Compound; System; Theory; Remark; Result
a-SiO₂ (4.1 OH/nm²); "reaction O-H* + TaCl5 → O-TaCl4* + HCl at a full inhibitor layer of (dimethylamino)trimethylsilane (bound by SiMe3(NMe2) + H* → SiC3H9* + C2H7N; 2.8 per nm²), less one molecule per cell,, simulation cell cross-section 1.45 nm²"; r2SCAN+rVV10; "one patch of a glass that a learned potential made; the slab has a lower form"; "interatomic distance between the reacting hydrogen and chlorine atoms at the transition state 1.48 Å; interatomic distance between the reacting tantalum and oxygen atoms at the transition state 2.03 Å; interatomic distance between the reacting oxygen and hydrogen atoms at the transition state 1.35 Å; interatomic distance between the reacting tantalum and chlorine atoms at the transition state 2.63 Å"
a-InGaZnO₄ obtained at a quenching rate of 3 K ps⁻¹; "O atom (neighbours Ga at 1.88 Å (which has 4 O), Ga at 2.03 Å (5 O), In at 2.12 Å (5 O); 2.09 Å from the defect) at an O vacancy (charge +2; the missing O was bonded to 1 In, 1 Ga and 2 Zn; nearest metals Ga at 1.9 Å, In at 2.1 Å, Zn at 2.5 Å, Zn at 2.5 Å and In at 3.7 Å)"; HSE06 ΔSCF on r2SCAN geometries; "not checked against measurements; a learned potential made the glass; without the cell's charged background, about 0.2 eV higher per unit of positive charge"; O 1s core-level binding energy shift relative to the O average in the defect-free film 0.38 eV